Calculated properties

| formula | case | method | remark | result |
|---|---|---|---|---|
| Pca2_1 ZrO2 (100) slab in vacuum (6 cation layers) | bulk P along [001], H2O surface density of 4 per 26 Å² on each of the two faces | r2SCAN+rVV10 | not checked against measurements; some molecules are loosely bound and turn easily; sensitive to the arrangement of H | spacing between cation layers 1 and 2 (counted from the face with the higher vacuum level) 2.656 Å; spacing between cation layers 2 and 3 (counted from the face with the higher vacuum level) 2.641 Å; spacing between cation layers 3 and 4 (counted from the face with the higher vacuum level) 2.638 Å; spacing between cation layers 4 and 5 (counted from the face with the higher vacuum level) 2.636 Å; spacing between cation layers 5 and 6 (counted from the face with the higher vacuum level) 2.638 Å |
| Pca2_1 HfO2 (001) slab in vacuum (6 cation layers) | 2 × (2 F in place of one O) on each side of the 26 Å² cell, polar c-axis, sides named by the as-cut polarization direction | r2SCAN+rVV10 | not checked against measurements; the film left that phase as it relaxed, and what it became depends on the search | spacing between cation layers 1 and 2 (counted from the polarization's positive face) 2.811 Å; spacing between cation layers 2 and 3 (counted from the polarization's positive face) 2.307 Å; spacing between cation layers 3 and 4 (counted from the polarization's positive face) 2.821 Å; spacing between cation layers 4 and 5 (counted from the polarization's positive face) 2.307 Å; spacing between cation layers 5 and 6 (counted from the polarization's positive face) 2.811 Å |
| Pca2_1 Hf0.5Zr0.5O2 (010) slab in vacuum (5 cation layers) | Ps along c, interleaved Hf and Zr atomic layers, nothing adsorbed | r2SCAN+rVV10 | not checked against measurements | spacing between cation layers 1 and 2 (counted from the face with the higher vacuum level) 2.686 Å; spacing between cation layers 2 and 3 (counted from the face with the higher vacuum level) 2.305 Å; spacing between cation layers 3 and 4 (counted from the face with the higher vacuum level) 2.707 Å; spacing between cation layers 4 and 5 (counted from the face with the higher vacuum level) 2.262 Å |